DFT results

With r2SCAN+rVV10, we obtain for Ge2P2S6 (Pc, no. 7) a calculated band gap of 2.4 eV.

Calculations on Pu2In (P63/mmc, no. 194) with DFT (r2SCAN) yield a calculated band gap of 0.0 eV.